Relaxed structures from a DFT study of these cases:
- bis(ethylcyclopentadienyl)ruthenium adsorbed on a full inhibitor layer of (tert-butyl)(dimethylamino)dimethylsilane (bound by SiMe2(tBu)(NMe2) + H* → SiC6H15* + C2H7N; 2.1 per nm²) on amorphous SiO2 with 4.1 OH per nm²
- the reaction O-H* + Ru(EtCp)2 → O-Ru(EtCp)* + EtCpH (Ru(EtCp)2 = bis(ethylcyclopentadienyl)ruthenium) at a full inhibitor layer of (tert-butyl)(dimethylamino)dimethylsilane (bound by SiMe2(tBu)(NMe2) + H* → SiC6H15* + C2H7N; 2.1 per nm²) on amorphous SiO2 with 4.1 OH per nm²
- the reaction O-[C6H15Si]* + Ru(EtCp)2 → O-Ru(EtCp)* + [C6H15Si]EtCp (Ru(EtCp)2 = bis(ethylcyclopentadienyl)ruthenium) at a full inhibitor layer of (tert-butyl)(dimethylamino)dimethylsilane (bound by SiMe2(tBu)(NMe2) + H* → SiC6H15* + C2H7N; 2.1 per nm²) on amorphous SiO2 with 4.1 OH per nm²
- bis(ethylcyclopentadienyl)ruthenium adsorbed on a full inhibitor layer of (tert-butyl)(dimethylamino)dimethylsilane (bound by SiMe2(tBu)(NMe2) + H* → SiC6H15* + C2H7N; 2.1 per nm²), less one molecule per cell, on amorphous SiO2 with 4.1 OH per nm²
- the reaction O-H* + Ru(EtCp)2 → O-Ru(EtCp)* + EtCpH (Ru(EtCp)2 = bis(ethylcyclopentadienyl)ruthenium) at a full inhibitor layer of (tert-butyl)(dimethylamino)dimethylsilane (bound by SiMe2(tBu)(NMe2) + H* → SiC6H15* + C2H7N; 2.1 per nm²), less one molecule per cell, on amorphous SiO2 with 4.1 OH per nm²
- the reaction O-[C6H15Si]* + Ru(EtCp)2 → O-Ru(EtCp)* + [C6H15Si]EtCp (Ru(EtCp)2 = bis(ethylcyclopentadienyl)ruthenium) at a full inhibitor layer of (tert-butyl)(dimethylamino)dimethylsilane (bound by SiMe2(tBu)(NMe2) + H* → SiC6H15* + C2H7N; 2.1 per nm²), less one molecule per cell, on amorphous SiO2 with 4.1 OH per nm²

They can include metastable forms and reference structures, such as a clean host or a free molecule. Learned potentials proposed many of the starting structures, and made any amorphous part.

A slab (C32H72O60RuSi32), relaxed in r2SCAN+rVV10 with the first 34 atoms held:
197
Lattice="12.0481 0 0 -0.1842 12.0409 0 0 0 32.5" pbc="T T F"
H 6.495 8.504 6
H 1.397 2.37 6.221
H 5.891 4.253 6.189
H 11.44 11.547 6.236
O 0.269 11.591 6.618
O 0.771 2.226 6.933
O 8.161 3.645 7.092
H 10.633 4.226 7.212
Si 6.606 3.958 7.436
Si 6.571 8.685 7.449
Si 0.771 0.764 7.654
O 7.192 10.182 7.744
H 2.94 4.14 7.884
Si 9.444 3.98 8.027
O 5.941 2.668 8.148
O 7.549 7.546 8.092
O 5.076 8.57 8.086
O 2.237 0.405 8.21
O 6.488 5.182 8.481
O 9.145 0.083 8.704
O 11.695 0.874 8.784
O 9.067 5.368 8.81
O 3.884 10.753 8.875
O 9.703 2.679 8.951
Si 7.654 6.183 8.968
Si 7.948 10.878 9.001
Si 3.326 0.06 9.347
Si 10.2 1.178 9.301
Si 4.285 9.267 9.312
O 8.806 9.659 9.647
O 2.968 8.441 9.835
O 6.863 11.426 10.101
O 5.329 9.28 10.562
O 2.308 11.819 10.685
Si 3.016 4.3 9.326
O 3.049 5.896 9.453
O 4.474 1.159 9.663
Si 5.361 2.513 9.661
O 4.374 3.736 9.992
O 1.794 3.613 10.141
O 7.266 6.465 10.503
Si 2.865 7.019 10.568
O 6.538 2.636 10.779
O 10.33 1.096 10.907
Si 9.214 9.472 11.208
O 1.418 6.771 11.256
O 11.732 3.273 11.547
O 10.693 10.005 11.499
O 4.139 7.041 11.587
Si 1.3 3.323 11.659
O 9.005 7.952 11.69
Si 7.113 11.463 11.728
O 9.039 3.172 11.773
Si 10.454 2.364 11.923
Si 7.661 7.08 11.926
Si 4.972 8.409 11.921
Si 7.595 2.451 11.99
Si 1.98 0.297 12.121
O 7.891 0.868 12.081
O 8.211 10.362 12.094
O 1.964 1.929 12.197
O 0.291 11.843 12.345
O 6.414 7.973 12.528
O 1.721 4.573 12.633
Si 1.189 6.118 12.729
Si 11.391 10.633 12.816
O 5.942 11.183 12.821
O 3.993 9.265 12.877
O 7.969 5.926 12.999
O 11.728 6.122 13.315
O 2.707 11.617 13.252
O 10.723 1.86 13.424
O 0.226 9.395 13.371
O 7.078 2.847 13.478
O 1.95 7.2 13.687
Si 3.335 10.29 13.947
O 10.332 11.296 13.87
Si 1.143 8.473 14.34
Si 10.262 0.752 14.51
Si 5.924 11.285 14.469
Si 8.348 6.151 14.564
O 9.697 7.047 14.639
O 8.717 1.137 14.848
Si 7.303 1.928 14.815
H 1.692 2.203 14.85
Si 11.22 6.561 14.821
H 6.684 7.613 14.824
O 6.155 0.805 14.856
O 2.277 9.482 14.877
H 4.476 4.191 15.047
O 4.472 10.784 14.955
O 8.725 4.775 15.317
O 7.135 6.914 15.31
O 7.016 10.406 15.252
O 0.105 7.783 15.374
H 0.624 3.46 15.491
H 8.046 4.174 15.688
C 1.28 2.633 15.767
H 5.385 5.523 15.771
O 11.099 0.861 15.863
H 10.524 4.819 15.911
O 11.341 5.344 15.875
C 4.794 4.635 15.995
H 9.637 9.495 16.047
O 7.074 2.887 16.104
H 1.776 11.583 16.08
H 2.116 3.05 16.332
H 4.764 8.658 16.348
H 4.169 1.541 16.414
H 3.892 4.959 16.524
Si 0.382 1.329 16.742
H 8.824 8.136 16.817
C 9.003 9.207 16.89
Si 7.441 10.209 16.874
Si 5.72 3.383 17.008
C 1.263 11.869 16.998
H 5.853 7.465 17.071
H 8.942 0.248 17.215
C 4.598 1.939 17.335
C 5.236 8.334 17.28
H 0.661 11.017 17.324
H 7.225 0.568 17.462
H 1.065 6.123 17.508
H 0.988 8.81 17.515
H 4.528 10.983 17.514
H 9.83 2.478 17.636
C 7.833 11.876 17.616
H 7.235 5.886 17.736
H 2.217 0.002 17.755
H 10.954 3.846 17.801
H 9.563 9.397 17.808
H 5.094 1.121 17.853
C 6.042 9.459 17.937
H 3.774 2.278 17.969
H 8.416 4.592 17.984
H 4.429 8.024 17.955
C 10.63 2.904 18.25
C 1.472 6.766 18.275
C 1.424 8.192 18.282
C 11.806 1.938 18.421
C 7.529 5.071 18.404
C 5.056 10.551 18.367
H 1.214 3.558 18.611
C 6.394 4.068 18.633
H 7.96 11.764 18.697
H 10.598 0.139 18.75
H 4.87 5.639 18.8
H 9.728 7.048 18.804
H 5.545 11.354 18.923
H 7.722 2.372 19.027
H 7.391 8.071 18.978
H 4.301 10.108 19.025
C 0.891 2.666 19.156
H 10.196 3.144 19.228
C 6.714 8.897 19.202
C 11.361 0.732 19.26
H 1.761 2.02 19.308
C 5.243 4.778 19.359
H 7.822 5.518 19.361
H 0.15 0.069 19.494
C 6.918 2.927 19.515
H 4.4 4.105 19.546
C 2.116 6.35 19.481
C 2.036 8.651 19.488
H 7.282 9.657 19.747
H 6.128 2.219 19.78
H 2.308 5.331 19.779
C 10.199 7.205 19.762
H 2.14 9.684 19.785
H 5.943 8.518 19.883
Ru 0.302 7.439 19.993
H 10.217 9.44 19.976
H 0.55 2.993 20.145
H 10.933 1.074 20.21
C 2.477 7.511 20.239
H 5.59 5.142 20.334
H 7.319 3.339 20.449
H 10.641 5.122 20.438
C 10.465 8.467 20.375
C 10.689 6.183 20.631
H 4.312 7.368 21.287
C 3.248 7.509 21.52
C 11.123 8.218 21.617
C 11.268 6.804 21.786
H 3.47 9.647 21.815
H 1.128 4.792 21.929
H 2.954 6.634 22.108
C 3.079 8.777 22.346
H 11.449 8.969 22.322
H 11.634 4.055 22.365
H 2.024 8.96 22.557
C 0.364 4.74 22.707
C 11.843 6.125 22.989
H 3.615 8.701 23.293
H 0.572 6.767 23.415
H 0.811 4.31 23.605
H 11.062 6.045 23.756

A slab (C32H72O60RuSi32), relaxed in r2SCAN+rVV10 with the first 34 atoms held:
197
Lattice="12.0481 0 0 -0.1842 12.0409 0 0 0 32.5" pbc="T T F"
H 6.495 8.504 6
H 1.397 2.37 6.221
H 5.891 4.253 6.189
H 11.44 11.547 6.236
O 0.269 11.591 6.618
O 0.771 2.226 6.933
O 8.161 3.645 7.092
H 10.633 4.226 7.212
Si 6.606 3.958 7.436
Si 6.571 8.685 7.449
Si 0.771 0.764 7.654
O 7.192 10.182 7.744
H 2.94 4.14 7.884
Si 9.444 3.98 8.027
O 5.941 2.668 8.148
O 7.549 7.546 8.092
O 5.076 8.57 8.086
O 2.237 0.405 8.21
O 6.488 5.182 8.481
O 9.145 0.083 8.704
O 11.695 0.874 8.784
O 9.067 5.368 8.81
O 3.884 10.753 8.875
O 9.703 2.679 8.951
Si 7.654 6.183 8.968
Si 7.948 10.878 9.001
Si 3.326 0.06 9.347
Si 10.2 1.178 9.301
Si 4.285 9.267 9.312
O 8.806 9.659 9.647
O 2.968 8.441 9.835
O 6.863 11.426 10.101
O 5.329 9.28 10.562
O 2.308 11.819 10.685
Si 3.015 4.301 9.328
O 3.033 5.896 9.466
O 4.473 1.16 9.662
Si 5.361 2.514 9.664
O 4.377 3.74 9.99
O 1.796 3.605 10.14
O 7.259 6.465 10.5
Si 2.859 7.023 10.578
O 6.53 2.633 10.793
O 10.33 1.094 10.905
Si 9.221 9.467 11.204
O 1.416 6.785 11.279
O 11.726 3.279 11.535
O 10.705 9.989 11.492
O 4.138 7.045 11.591
Si 1.294 3.323 11.656
O 9.007 7.948 11.681
Si 7.12 11.456 11.729
O 9.035 3.17 11.773
Si 10.452 2.365 11.916
Si 7.658 7.085 11.92
Si 4.972 8.412 11.923
Si 7.595 2.444 11.999
Si 1.981 0.296 12.121
O 7.897 0.862 12.08
O 8.223 10.359 12.091
O 1.955 1.929 12.2
O 0.295 11.833 12.339
O 6.416 7.981 12.524
O 1.711 4.573 12.632
Si 1.186 6.117 12.747
Si 11.403 10.618 12.809
O 5.96 11.174 12.836
O 3.995 9.269 12.88
O 7.964 5.934 12.995
O 2.713 11.619 13.25
O 11.729 6.124 13.345
O 10.733 1.855 13.41
O 0.244 9.383 13.362
O 7.095 2.82 13.499
O 1.954 7.187 13.715
O 10.343 11.278 13.861
Si 3.337 10.293 13.951
Si 1.151 8.471 14.351
Si 10.301 0.739 14.499
Si 5.939 11.261 14.484
Si 8.343 6.179 14.557
O 9.687 7.083 14.628
Si 7.342 1.901 14.834
H 1.638 2.452 14.807
Si 11.207 6.589 14.84
H 6.722 7.683 14.841
O 6.2 0.774 14.895
O 8.758 1.113 14.861
O 2.287 9.478 14.885
O 4.474 10.786 14.959
H 4.502 4.178 15.179
O 8.721 4.802 15.302
O 7.125 6.939 15.302
O 7.001 10.343 15.272
O 0.105 7.804 15.394
H 0.584 3.62 15.622
H 8.056 4.177 15.658
O 11.183 0.851 15.818
C 1.262 2.781 15.78
H 5.46 5.52 15.815
H 2.375 0 15.875
H 10.479 4.859 15.922
O 11.291 5.395 15.92
O 7.137 2.869 16.12
C 4.879 4.643 16.096
H 9.628 9.383 16.213
H 2.12 3.151 16.347
H 4.695 8.646 16.359
H 4.261 1.57 16.546
Si 0.477 1.349 16.669
H 4.01 4.983 16.667
H 1.01 11.019 16.706
C 1.508 11.988 16.724
H 8.725 8.035 16.911
Si 7.394 10.15 16.905
C 8.921 9.102 16.998
Si 5.837 3.392 17.081
H 5.772 7.442 17.08
H 8.929 0.166 17.207
C 5.16 8.316 17.292
H 7.222 0.518 17.475
C 4.693 1.981 17.46
H 4.494 10.991 17.529
H 1.304 5.924 17.562
C 7.819 11.815 17.627
H 2.117 12.024 17.631
H 9.903 2.313 17.713
H 11.041 3.675 17.74
H 7.468 5.858 17.714
H 11.633 9.231 17.727
H 8.611 4.521 17.913
H 5.165 1.166 18.004
H 4.349 8.004 17.964
H 9.399 9.281 17.963
C 5.972 9.43 17.959
H 3.87 2.355 18.076
H 2.227 9.442 18.157
C 10.738 2.763 18.258
C 11.907 1.786 18.393
C 7.767 5.037 18.372
C 5.006 10.542 18.383
H 10.53 11.992 18.545
H 10.882 5.797 18.602
C 1.068 5.874 18.615
H 1.375 3.334 18.738
C 6.607 4.08 18.666
C 0.059 9.329 18.691
H 7.967 11.714 18.707
H 5.18 5.721 18.874
C 1.464 9.434 18.92
H 5.514 11.332 18.941
H 7.873 2.328 19.027
H 7.277 8.011 19.013
H 4.238 10.124 19.043
C 11.446 0.523 19.121
C 0.992 2.425 19.204
H 10.371 3.061 19.248
C 11.801 5.8 19.166
C 6.62 8.856 19.232
H 1.822 1.726 19.343
H 8.126 5.479 19.311
H 0.052 11.901 19.337
C 5.521 4.844 19.431
C 7.12 2.929 19.541
H 3.07 5.941 19.612
H 4.652 4.218 19.653
C 1.998 5.879 19.702
Ru 0.708 7.621 19.829
H 7.202 9.606 19.776
H 6.311 2.266 19.856
H 5.834 8.499 19.909
C 11.452 9.346 19.962
H 10.978 0.789 20.078
H 10.386 9.285 20.124
H 0.63 2.707 20.2
C 1.672 9.518 20.331
H 7.586 3.334 20.447
H 5.923 5.199 20.387
C 11.924 5.753 20.588
H 2.626 9.614 20.83
C 1.265 5.804 20.931
C 0.4 9.464 20.986
H 11.108 5.687 21.293
H 3.934 5.987 21.85
H 3.068 7.48 22.208
C 1.83 5.712 22.314
C 3.164 6.428 22.485
H 10.065 9.328 22.512
C 0.172 9.604 22.458
H 1.952 4.653 22.576
H 10.994 7.842 22.713
H 0.113 10.673 22.703
H 1.097 6.117 23.018
C 10.965 8.904 22.963
H 1.05 9.219 22.985
H 3.511 6.368 23.517
H 10.87 9.006 24.045

A slab (C18H54O60Si32), relaxed in r2SCAN+rVV10 with the first 34 atoms held:
164
Lattice="12.0481 0 0 -0.1842 12.0409 0 0 0 27.5" pbc="T T F"
H 6.495 8.504 6
H 1.397 2.37 6.221
H 5.891 4.253 6.189
H 11.44 11.547 6.235
O 0.269 11.591 6.618
O 0.771 2.226 6.933
O 8.161 3.645 7.092
H 10.633 4.226 7.212
Si 6.606 3.958 7.436
Si 6.571 8.685 7.449
Si 0.771 0.764 7.654
O 7.192 10.182 7.743
H 2.94 4.14 7.884
Si 9.444 3.98 8.027
O 5.941 2.668 8.148
O 7.549 7.546 8.092
O 5.076 8.57 8.086
O 2.237 0.405 8.21
O 6.488 5.182 8.481
O 9.145 0.083 8.704
O 11.695 0.874 8.784
O 9.067 5.368 8.81
O 3.884 10.753 8.875
O 9.703 2.679 8.951
Si 7.654 6.183 8.968
Si 7.948 10.878 9
Si 3.326 0.06 9.347
Si 10.2 1.178 9.301
Si 4.285 9.267 9.312
O 8.806 9.659 9.647
O 2.968 8.441 9.835
O 6.863 11.426 10.101
O 5.329 9.28 10.562
O 2.308 11.819 10.685
Si 3.013 4.301 9.327
O 3.04 5.896 9.459
O 4.474 1.159 9.663
Si 5.359 2.514 9.661
O 4.372 3.737 9.992
O 1.791 3.613 10.142
O 7.268 6.462 10.505
Si 2.862 7.021 10.573
O 6.537 2.637 10.778
O 10.331 1.095 10.907
Si 9.22 9.472 11.206
O 1.418 6.779 11.268
O 10.701 9.999 11.496
O 11.73 3.274 11.552
O 4.14 7.041 11.587
Si 1.298 3.325 11.662
O 9.008 7.953 11.687
Si 7.118 11.461 11.727
O 9.039 3.171 11.773
Si 10.453 2.361 11.925
Si 7.664 7.083 11.926
Si 4.973 8.409 11.92
Si 7.595 2.452 11.988
Si 1.979 0.297 12.12
O 7.889 0.868 12.081
O 8.221 10.365 12.091
O 1.961 1.93 12.198
O 0.293 11.837 12.35
O 6.416 7.974 12.527
O 1.718 4.576 12.636
Si 1.19 6.121 12.741
Si 11.392 10.627 12.818
O 5.951 11.172 12.822
O 3.993 9.266 12.874
O 7.979 5.938 13.007
O 2.71 11.622 13.25
O 11.733 6.127 13.336
O 10.72 1.854 13.426
O 0.222 9.389 13.382
O 7.078 2.846 13.475
O 1.955 7.202 13.699
Si 3.335 10.292 13.942
O 10.327 11.29 13.865
Si 1.145 8.474 14.353
Si 10.258 0.742 14.508
Si 5.928 11.279 14.468
Si 8.355 6.17 14.572
O 9.705 7.062 14.659
O 8.714 1.132 14.849
Si 7.302 1.925 14.811
H 1.656 2.196 14.833
Si 11.228 6.568 14.845
H 6.71 7.651 14.826
O 6.158 0.8 14.85
H 4.511 4.154 14.927
O 2.281 9.487 14.878
O 4.472 10.786 14.95
O 8.719 4.79 15.324
O 7.138 6.937 15.312
O 7.008 10.394 15.266
O 0.12 7.785 15.4
H 0.586 3.45 15.479
H 8.039 4.184 15.681
H 5.382 5.511 15.652
C 1.251 2.628 15.752
O 11.089 0.84 15.864
C 4.79 4.624 15.875
H 10.517 4.827 15.921
O 11.336 5.349 15.896
O 7.066 2.887 16.096
H 1.826 11.641 16.063
H 9.617 9.463 16.214
H 2.09 3.054 16.305
H 4.734 8.667 16.262
H 4.134 1.556 16.362
H 3.865 4.951 16.359
Si 0.373 1.318 16.737
Si 5.686 3.399 16.949
H 8.738 8.109 16.923
Si 7.375 10.202 16.904
H 5.779 7.469 17.038
C 8.922 9.179 17.009
C 1.282 11.874 16.978
H 8.87 0.24 17.243
C 5.156 8.342 17.215
C 4.56 1.96 17.282
H 0.709 10.987 17.259
H 4.448 11.002 17.436
H 7.152 0.565 17.467
C 7.756 11.874 17.64
H 9.808 2.456 17.659
H 10.947 3.816 17.749
H 7.203 5.907 17.668
H 2.213 0.01 17.756
H 5.054 1.146 17.808
H 4.315 8.033 17.849
H 3.733 2.303 17.911
C 5.93 9.463 17.915
H 8.357 4.601 17.967
H 9.414 9.364 17.967
C 10.624 2.896 18.24
C 4.928 10.555 18.308
C 11.795 1.925 18.415
C 7.469 5.102 18.357
H 1.217 3.532 18.624
C 6.315 4.119 18.578
H 10.576 0.131 18.729
H 4.81 5.708 18.663
H 7.872 11.774 18.723
H 4.135 10.114 18.925
H 5.396 11.347 18.897
H 7.616 2.42 19.041
H 7.231 8.069 19
C 11.339 0.717 19.246
C 0.882 2.64 19.159
H 10.218 3.177 19.22
C 6.548 8.895 19.204
H 1.745 1.985 19.311
C 5.149 4.855 19.255
H 7.748 5.562 19.313
H 4.292 4.199 19.43
H 0.124 0.051 19.48
C 6.802 2.99 19.496
H 6 2.292 19.75
H 7.095 9.655 19.77
H 5.752 8.515 19.855
H 10.908 1.057 20.195
H 0.539 2.959 20.15
H 5.471 5.238 20.23
H 7.18 3.413 20.433

A slab (C18H54O60Si32), relaxed in r2SCAN+rVV10 with the first 34 atoms held:
164
Lattice="12.0481 0 0 -0.1842 12.0409 0 0 0 27.5" pbc="T T F"
H 6.495 8.504 6
H 1.397 2.37 6.221
H 5.891 4.253 6.189
H 11.44 11.547 6.235
O 0.269 11.591 6.618
O 0.771 2.226 6.933
O 8.161 3.645 7.092
H 10.633 4.226 7.212
Si 6.606 3.958 7.436
Si 6.571 8.685 7.449
Si 0.771 0.764 7.654
O 7.192 10.182 7.743
H 2.94 4.14 7.884
Si 9.444 3.98 8.027
O 5.941 2.668 8.148
O 7.549 7.546 8.092
O 5.076 8.57 8.086
O 2.237 0.405 8.21
O 6.488 5.182 8.481
O 9.145 0.083 8.704
O 11.695 0.874 8.784
O 9.067 5.368 8.81
O 3.884 10.753 8.875
O 9.703 2.679 8.951
Si 7.654 6.183 8.968
Si 7.948 10.878 9
Si 3.326 0.06 9.347
Si 10.2 1.178 9.301
Si 4.285 9.267 9.312
O 8.806 9.659 9.647
O 2.968 8.441 9.835
O 6.863 11.426 10.101
O 5.329 9.28 10.562
O 2.308 11.819 10.685
Si 3.01 4.307 9.327
O 3.039 5.901 9.462
O 4.471 1.16 9.661
Si 5.355 2.515 9.657
O 4.365 3.736 9.991
O 1.782 3.634 10.145
O 7.315 6.472 10.513
Si 2.865 7.026 10.578
O 6.539 2.639 10.761
O 10.335 1.085 10.908
Si 9.208 9.487 11.212
O 1.414 6.788 11.27
O 10.684 10.052 11.476
O 11.732 3.269 11.565
O 4.137 7.043 11.595
Si 1.303 3.335 11.665
O 9.034 7.974 11.727
Si 7.11 11.482 11.721
O 9.038 3.176 11.753
Si 10.445 2.357 11.907
Si 4.996 8.399 11.928
Si 7.585 2.465 11.981
Si 7.702 7.073 11.956
Si 1.988 0.314 12.117
O 7.898 0.885 12.08
O 8.197 10.372 12.092
O 1.988 1.949 12.191
O 0.284 11.901 12.346
O 6.432 7.94 12.522
O 1.703 4.591 12.647
Si 1.172 6.137 12.739
Si 11.37 10.692 12.791
O 5.909 11.229 12.778
O 4.011 9.262 12.88
O 8.071 5.895 12.977
O 2.711 11.624 13.242
O 11.709 6.12 13.343
O 10.682 1.904 13.44
O 7.038 2.896 13.443
O 0.214 9.463 13.356
O 1.9 7.234 13.71
O 10.282 11.346 13.82
Si 3.357 10.302 13.935
H 10.045 3.797 14.162
Si 1.114 8.54 14.332
Si 5.921 11.357 14.424
Si 10.185 0.774 14.507
Si 8.616 5.587 14.47
O 9.285 4.12 14.652
O 6.111 0.879 14.792
Si 7.256 2.018 14.814
O 8.655 1.187 14.851
H 1.707 1.866 14.85
Si 11.308 6.536 14.89
O 9.716 6.73 14.857
O 2.276 9.517 14.867
O 4.492 10.81 14.938
H 4.247 4.093 15.147
O 7.076 10.53 15.16
H 0.68 3.231 15.31
O 0.049 7.888 15.371
O 7.409 5.638 15.527
C 1.288 2.412 15.7
O 11.008 0.819 15.869
H 7.219 4.751 15.872
O 11.752 5.345 15.901
H 5.046 8.544 15.948
H 5.006 5.418 16.029
H 9.803 9.774 15.958
O 6.923 2.927 16.114
C 4.505 4.458 16.146
H 2.127 2.847 16.242
H 4.068 1.316 16.316
H 1.545 11.359 16.299
H 6.383 7.473 16.381
H 9.006 8.27 16.409
H 0.378 5.564 16.547
H 3.567 4.63 16.682
C 9.132 9.315 16.688
Si 7.521 10.229 16.748
Si 0.28 1.268 16.766
C 5.612 8.13 16.785
Si 5.531 3.187 17.047
C 1.048 11.765 17.181
H 8.874 0.299 17.302
C 4.507 1.647 17.257
H 10.711 3.752 17.284
H 4.922 7.511 17.372
H 4.503 10.597 17.368
H 7.135 0.498 17.498
H 9.64 2.405 17.645
H 0.389 10.989 17.578
C 7.779 11.845 17.639
H 5.059 0.809 17.679
C 6.192 9.235 17.671
H 9.622 9.349 17.664
H 3.69 1.878 17.947
H 1.825 11.957 17.926
C 10.482 2.987 18.027
H 8.056 4.566 18.103
H 6.767 5.772 18.051
C 5.048 10.118 18.183
C 11.688 2.095 18.343
H 1.065 3.76 18.296
C 7.151 4.916 18.606
H 7.676 7.906 18.594
C 6.108 3.804 18.74
H 4.329 9.5 18.736
H 7.873 11.666 18.714
H 10.515 0.348 18.949
H 10.146 3.493 18.941
C 6.883 8.596 18.887
H 5.405 10.892 18.868
C 0.757 2.946 18.959
H 4.465 5.233 18.972
H 7.597 2.238 19.075
H 1.646 2.351 19.189
C 11.267 1.026 19.36
C 4.885 4.363 19.483
H 6.15 8.026 19.471
C 6.711 2.656 19.558
H 4.09 3.62 19.598
H 7.442 5.272 19.602
H 7.316 9.348 19.554
H 0.068 0.424 19.693
H 5.998 1.843 19.719
H 0.416 3.396 19.899
H 10.83 1.504 20.245
H 7.017 3.027 20.543
H 5.179 4.683 20.489

A slab (C18H54O60Si32), relaxed in r2SCAN+rVV10 with the first 34 atoms held:
164
Lattice="12.0481 0 0 -0.1842 12.0409 0 0 0 27.5" pbc="T T F"
H 6.495 8.504 6
H 1.397 2.37 6.221
H 5.891 4.253 6.189
H 11.44 11.547 6.235
O 0.269 11.591 6.618
O 0.771 2.226 6.933
O 8.161 3.645 7.092
H 10.633 4.226 7.212
Si 6.606 3.958 7.436
Si 6.571 8.685 7.449
Si 0.771 0.764 7.654
O 7.192 10.182 7.743
H 2.94 4.14 7.884
Si 9.444 3.98 8.027
O 5.941 2.668 8.148
O 7.549 7.546 8.092
O 5.076 8.57 8.086
O 2.237 0.405 8.21
O 6.488 5.182 8.481
O 9.145 0.083 8.704
O 11.695 0.874 8.784
O 9.067 5.368 8.81
O 3.884 10.753 8.875
O 9.703 2.679 8.951
Si 7.654 6.183 8.968
Si 7.948 10.878 9
Si 3.326 0.06 9.347
Si 10.2 1.178 9.301
Si 4.285 9.267 9.312
O 8.806 9.659 9.647
O 2.968 8.441 9.835
O 6.863 11.426 10.101
O 5.329 9.28 10.562
O 2.308 11.819 10.685
Si 3.009 4.303 9.326
O 3.042 5.899 9.449
O 4.47 1.16 9.659
Si 5.353 2.515 9.655
O 4.364 3.735 9.991
O 1.784 3.63 10.151
O 7.311 6.464 10.517
Si 2.869 7.021 10.566
O 6.535 2.634 10.757
O 10.331 1.094 10.907
Si 9.204 9.476 11.215
O 1.416 6.783 11.252
O 10.685 10.018 11.499
O 11.723 3.274 11.561
O 4.14 7.035 11.585
O 9.031 3.171 11.728
Si 1.289 3.328 11.664
O 9.017 7.964 11.734
Si 7.11 11.478 11.717
Si 10.438 2.366 11.923
Si 4.989 8.397 11.921
Si 7.587 2.469 11.97
Si 7.682 7.067 11.964
Si 1.976 0.301 12.118
O 7.879 0.884 12.095
O 8.204 10.377 12.091
O 1.964 1.937 12.198
O 0.283 11.859 12.352
O 6.42 7.947 12.524
O 1.689 4.586 12.649
Si 1.171 6.137 12.718
Si 11.366 10.661 12.815
O 5.903 11.2 12.762
O 3.995 9.256 12.865
O 8.007 5.9 13.014
O 2.703 11.616 13.248
O 11.705 6.167 13.306
O 10.706 1.841 13.418
O 7.045 2.918 13.431
O 0.205 9.431 13.391
O 1.92 7.21 13.699
Si 3.354 10.289 13.929
O 10.288 11.312 13.86
Si 1.13 8.504 14.34
Si 5.922 11.349 14.402
Si 10.185 0.763 14.503
O 9.364 4.151 14.461
Si 8.609 5.596 14.481
O 6.108 0.876 14.74
Si 7.249 2.015 14.783
O 8.657 1.203 14.852
H 1.861 1.94 14.917
Si 11.284 6.532 14.854
O 9.697 6.758 14.86
O 2.295 9.482 14.866
O 4.496 10.8 14.925
H 4.137 4.084 15.101
H 10.084 4.052 15.096
H 0.566 3.103 15.15
O 7.09 10.553 15.152
O 0.084 7.822 15.386
O 7.468 5.609 15.621
C 1.261 2.447 15.678
O 11.582 5.269 15.847
O 10.995 0.847 15.88
H 7.223 4.699 15.862
H 5.01 5.392 15.912
H 5.123 8.599 15.856
H 9.834 9.903 16.03
H 1.605 11.385 16.014
H 4.056 1.317 16.107
O 6.882 2.929 16.075
C 4.464 4.462 16.075
H 0.438 5.105 16.125
H 1.951 3.06 16.261
H 6.408 7.498 16.363
H 9.064 8.371 16.431
Si 0.331 1.202 16.717
H 3.567 4.704 16.655
C 5.63 8.172 16.722
C 9.152 9.414 16.731
Si 7.514 10.282 16.75
C 1.12 11.68 16.943
Si 5.462 3.167 16.975
C 4.421 1.63 17.085
H 8.756 0.424 17.299
H 4.895 7.568 17.267
H 4.484 10.606 17.325
H 0.475 10.854 17.256
H 7.009 0.511 17.51
H 4.926 0.779 17.54
C 6.186 9.265 17.64
C 7.698 11.912 17.641
H 3.557 1.864 17.712
H 9.884 2.489 17.71
H 11.082 3.784 17.666
H 9.61 9.445 17.723
H 1.907 11.794 17.692
H 6.426 5.801 18.104
C 5.023 10.129 18.143
C 10.747 2.911 18.229
H 8.121 3.941 18.293
C 11.855 1.872 18.402
H 1.398 3.371 18.582
H 7.637 7.908 18.575
C 5.992 3.746 18.711
H 4.789 5.579 18.721
H 4.306 9.495 18.68
H 7.81 11.731 18.714
H 10.515 0.175 18.754
C 5.829 5.263 18.841
H 5.358 10.902 18.841
H 7.67 2.339 18.873
C 6.86 8.619 18.862
C 7.46 3.406 18.975
C 0.999 2.508 19.125
H 10.401 3.264 19.207
C 11.326 0.709 19.254
H 1.815 1.795 19.274
H 6.114 8.075 19.451
H 7.311 9.366 19.522
H -0.12 12.028 19.485
H 4.059 3.298 19.65
H 5.231 1.982 19.772
C 5.121 3.069 19.778
H 6.16 5.586 19.834
H 7.728 3.703 19.996
H 0.692 2.861 20.116
H 10.934 1.091 20.204
H 5.415 3.428 20.77
